First-principles data

- ordered Mg0.25Zn0.75S (No. 215), under biaxial strain of -3% in the (001) plane: PET-MAD-S 1.6 (machine-learned potential) volume 19.8 Å3/atom
- Co4AsP3SeS3 (No. 146): r²SCAN volume 13.8 Å3/atom
- SnH4 (No. 15): optPBE-vdW volume 16.6 Å3/atom
- TiNb2Al2 (P4/mbm): mBEEF volume 16.8 Å3/atom
- CoIr3Sb4Te4 (R3): r2SCAN+rVV10 volume 21.6 Å3/atom
- VMo2 (No. 164): PET-OMat-S (machine-learned potential) volume 15.0 Å3/atom
- TiSiC2 (No. 186): GGA-PBEsol volume 11.6 Å3/atom
- ordered In0.2Al0.8P (No. 160), at p = 3 GPa: r2SCAN+D3(BJ) volume 20.6 Å3/atom
- BeCdO2 (No. 122), at p = 6 GPa: r²SCAN volume 10.0 Å3/atom
- Mg2HgZn2O5 (No. 160): r2SCAN+D3(BJ) volume 12.6 Å3/atom
- Zn2HfO4 (No. 12): GGA-PBEsol volume 12.7 Å3/atom
- MnCoIrSn (Pmmm): MACE-MPA-0 (machine-learned potential) volume 14.7 Å3/atom
- NaGaAs (No. 12): rVV10 volume 24.2 Å3/atom
- Nb2B (No. 166): r2SCAN+rVV10+SOC volume 14.2 Å3/atom
- O (No. 154): r2SCAN+D3(BJ) volume 12.0 Å3/atom
- GaAl2P3 (No. 71): PET-OMAD-S (machine-learned potential) volume 16.1 Å3/atom